Computed values

HSE06 predicts that KTlCu4Nb2S8 [Pm] (remark: doubtful: the cell and its end members may not have kept one structure) has an excess enthalpy over a mechanical mixture of Ama2 KCu2NbS4 and Ama2 TlCu2NbS4 of 0.048 meV atom⁻¹.